PBE0-D3(BJ)//ωB97X-D3(BJ) gives the SiH(NCO) + H channel of gas-phase SiH$_{2}$(NCO) dissociation (remark: not checked against measurements) a D_0 of 2.61 eV.